Simulation summary

aqueous [VO(OH)3(H2O)]⁻ ion, distorted trigonal bipyramidal, doublet by B3LYP-D4/C-PCM with no outer waters => bond length from V to oxo 1.633 Å, shortest bond length from V to hydroxide 1.906 Å, longest bond length from V to hydroxide 1.917 Å, bond length from V to water 2.188 Å